Calculated properties

LiZrPt2 (space group P63/mmc) was studied in r²SCAN, where its magnetization M equals 0.0 μB per atom.
Lu4N2Se3 (space group C2/m) was studied in r2SCAN+rVV10, where its magnetization M equals 0.0 μB per atom.
Within r2SCAN+rVV10, Li2Mg4Hf9N14 (space group R-3m) is found to have a magnetization M of 0.0 μB per atom.
Within r²SCAN, TlThSe (space group P4/nmm) is found to have a magnetization M of 0.0 μB per atom.
AuAlSi (space group F-43m) was studied in r2SCAN+rVV10, where its magnetization M equals 0.0 μB per atom.
Within r2SCAN+rVV10, Mo3Al2B10 (space group R-3m) is found to have a magnetization M of 0.0 μB per atom.
Within r2SCAN+rVV10, Nb2PN (space group P-6m2) is found to have a magnetization M of 0.0 μB per atom.
GeSiON2 (space group Cm) was studied in r²SCAN, where its magnetization M equals 0.0 μB per atom.
Within GGA-PBEsol, CsYbAuHg3 (space group P3m1) is found to have a magnetization M of 0.0 μB per atom.
Within r²SCAN, PrIr2B2 (space group Fddd) (remark: 4f moments left out) is found to have a magnetization M of 0.0 μB per atom.
Within r2SCAN+rVV10, NaCdIn2 (space group Cmcm) is found to have a magnetization M of 0.0 μB per atom.
KNb3S6 (space group P-3m1) was studied in r²SCAN (remark: the magnetic order is undecided), where its magnetization M equals 0.1 μB per atom.